Calculations on orthorhombic CaBiN (space group Pbcm) with r²SCAN+rVV10 yield a bulk modulus of 47 GPa.
Calculations on the monoclinic Na$_{2}$Sr$_{4}$(O$_{2}$)$_{5}$(100) surface (space group P2$_{1}$/c) with r²SCAN yield a surface energy of 0.35 J/m².
Calculations on the monoclinic Tm$_{3}$Sc$_{2}$Ru$_{2}$(311) surface (space group C2/c) with r²SCAN yield a work function of 2.86 eV.
Calculations on trigonal LiAsTeO$_{6}$ (space group P$\bar{3}$1c) (face: (0 0 1)) with r²SCAN yield a mean surface energy of the equilibrium shape of 0.55 J/m², a share of the equilibrium shape on its main form of face of 54 %, a flatness of the equilibrium shape of 3.69, an elongation of the equilibrium shape of 1, a sphericity of the equilibrium shape of 0.72 and a formation energy of a 5 nm particle of -1.311 eV per atom.
With r²SCAN, we obtain for orthorhombic Mn$_{5}$AlB$_{6}$ (space group Pmmm) a shear modulus of 157 GPa and a Young's modulus of 365 GPa.
Calculations on rhombohedral KTiO$_{2}$ (space group R$\bar{3}$m) with r²SCAN yield a density of 3.93 g/cm³, an energy above competing phases of 103 meV/atom, a cohesive energy of 5.39 eV/atom and a states at Fermi level of 0.22 per eV per atom.
With HSEsol, we obtain for HgZn6O7 (space group R3) a theoretical band gap of 1.56 eV.
Calculations on orthorhombic ordered SnSe$_{0.5}$S$_{0.5}$ (space group Pmc2$_{1}$) with r²SCAN+rVV10 yield a volume of 25.9 Å³ per atom.
Calculations on hexagonal B$_{2}$S$_{3}$ (boron trisulfide) (space group P$\bar{6}$2c) with optB86b-vdW yield a density of 1.84 g/cm³. Measurements on B2S3 (monoclinic, P21/c) find a density of 1.93 g/cm³.
With r²SCAN+rVV10, we obtain for hexagonal LiCdAlF$_{6}$ (space group P$\bar{6}$c2) a volume of 11.2 Å³ per atom.
With r²SCAN, we obtain for orthorhombic DyRuSi$_{2}$ (space group Cmcm) a volume of 17.5 Å³ per atom.
With r²SCAN, we obtain for orthorhombic TaPd$_{4}$PtAu$_{4}$ (space group Cmmm) a shear modulus of 48 GPa and a Young's modulus of 133 GPa.
With PBEsol, we obtain for Sr5Sc2Nb3Te5 (space group I4/mmm) a volume of 30.2 Å³ per atom.
With r²SCAN+rVV10, we obtain for triclinic ordered CdGe$_{0.25}$Si$_{0.75}$Sb$_{0.25}$As$_{1.75}$ (space group P1) a shear modulus of 32 GPa and a Young's modulus of 82 GPa.
With HSE06, we obtain for Ba2Si2Te (space group I-42d) a theoretical band gap of 1.64 eV.
Calculations on tetragonal Zn$_{16}$PbGe$_{15}$Sb$_{32}$ (space group P$\bar{4}$) with HSEsol yield a density of 5.74 g/cm³ and an energy above competing phases of 22 meV/atom.
With r²SCAN, we obtain for the cubic ScTiAl$_{4}$(100) surface (space group F$\bar{4}$3m) a work function of 3.66 eV.
Calculations on monoclinic Nb$_{2}$Sb$_{3}$S$_{4}$ (space group P2$_{1}$/m) with r²SCAN+D3 yield a shear modulus of 25 GPa and a Young's modulus of 65 GPa.
Calculations on the (116) surface of LaPd5Hg2 (space group I4/mmm) with r²SCAN yield a surface energy of 0.96 J/m².
With r²SCAN, we obtain for hexagonal RbScZr$_{2}$O$_{2}$N$_{2}$ (space group P6$_{3}$mc) a shear modulus of 95 GPa and a Young's modulus of 238 GPa.
With HSE06, we obtain for Pb6La2HfSn2Te13 (space group P-1) a theoretical band gap of 1.44 eV.
With r²SCAN, we obtain for tetragonal VMo$_{7}$PdAu$_{3}$ (space group P4$_{2}$mc) (remark: the magnetic order is undecided) a net magnetic moment of 0.00 μB per atom.
With r²SCAN, we obtain for CoNi2Os2Pt4 (space group I4/mmm) a volume of 13.6 Å³ per atom.
Calculations on HP-bismuth sesquioxide with HSE06 yield a net magnetic moment of 0.00 μB per atom.